DFT results

We ran HSE06 hybrid DFT on BeNaRb2F6 (space group Fm-3m) and found that its E_f is -2.50 eV per atom. We ran HSE06 hybrid DFT on BaSrHf3O8 (space group Cm) and found that its E_f is -3.43 eV per atom. We ran PET-OMat-S+D3(BJ) (machine-learned potential) on Zn2HgS3 (space group R3m) and found that its E_f is -0.61 eV per atom. We ran MACE-MPA-0 (machine-learned potential) on Ga2FeSe4 (space group P-42m) (remark: not the ground state) and found that its E_f is -0.46 eV per atom. We ran SCAN on Be5STe4 (space group Imm2) (remark: doubtful: it includes the strain energy of another functional's geometry) and found that its E_f is -0.56 eV per atom. When WMo2AlC2 (space group P63/mmc) is calculated with SevenNet-0 (machine-learned potential), the E_f is -0.13 eV per atom. When Ge5C3 (space group I-42m) is calculated with rSCAN (remark: doubtful: it includes the strain energy of another functional's geometry), the E_f is 0.50 eV per atom. We ran PET-OMat-S (machine-learned potential) on YK3I6 (space group R-3) and found that its E_f is -1.59 eV per atom. We ran r2SCAN+rVV10 on Cd3BeS2Se2 (space group R3m) and found that its E_f is -0.61 eV per atom. When SnMgP2 (space group I-42d) is calculated with DFT (PBEsol), the E_f is -0.29 eV per atom. We ran SevenNet-0 (machine-learned potential) on BaRh2Zn3 (space group P6/mmm) (remark: doubtful: it relaxed to a cell whose proportions differ from the given one's by over 8%) and found that its E_f is -0.40 eV per atom. When Ga2MgO4 (space group Cmcm) is calculated with MACE-MPA-0 (machine-learned potential), the E_f is -2.19 eV per atom.